Simulation summary

compound & space group & theory & energy relative to the composition-weighted average of Sc3BiS6 and Sc3BiSe6 in their P21/m forms [meV/atom] \\
\hline
Bi2Sc6Se11S & Pm, no. 6 & DFT (r2SCAN) & -2.788 \\